{"formula": "Zn at the symmetric Σ5 (210)[001] tilt GB in Mo (bcc)", "case": "Mo-site substitution, solute areal density 1.13 nm⁻²", "xc": "LAK + Landauer transport", "remark": "the same calculation in r2SCAN missed its lab check on pure metals' clean boundaries; may not be converged", "ΔγGB (specific resistance change from the clean GB) [fΩ m²]": 0.022, "RA [fΩ m²]": 1.01, "mean electron reflection probability [%]": 54.2, "area-normalized Landauer conductance [×10¹⁵ S/m²]": 0.5348}
{"formula": "H at the (11-24)[1-100] symmetric tilt grain boundary in hcp Ru", "case": "interstitial, 1.55 solute atoms per nm²", "xc": "LAK + Landauer transport", "remark": "the same calculation in r2SCAN missed its lab check on pure metals' clean boundaries; may not be converged", "ΔγGB (specific resistance change from the clean GB) [fΩ m²]": -0.023, "RA [fΩ m²]": 0.726, "mean electron reflection probability [%]": 56.2, "area-normalized Landauer conductance [×10¹⁵ S/m²]": 0.7741}
{"formula": "Al impurity in the coherent twin boundary (Σ3 [1-10](111) symmetric tilt) of FCC Cu", "case": "Cu-site substitution, solute areal density 1.51 nm⁻²", "xc": "LAK + Landauer transport", "remark": "the same calculation in r2SCAN missed its lab check on pure metals' clean boundaries; the solute hardly binds there; the solute's site lies off the boundary plane; may not be converged", "ΔγGB (specific resistance change from the clean GB) [fΩ m²]": 0.0129, "RA [fΩ m²]": 0.0386, "mean electron reflection probability [%]": 4.13, "area-normalized Landauer conductance [×10¹⁵ S/m²]": 1.069}
{"formula": "F at the Σ11 (113)[1-10] symmetric tilt grain boundary in fcc Ir", "case": "substituting for Ir, 1.17 solute atoms per nm²", "xc": "PBEsol + Landauer transport", "remark": "the same calculation in r2SCAN missed its lab check on pure metals' clean boundaries", "ΔγGB (specific resistance change from the clean GB) [fΩ m²]": 0.078, "RA [fΩ m²]": 0.359, "mean electron reflection probability [%]": 42.4, "area-normalized Landauer conductance [×10¹⁵ S/m²]": 1.181}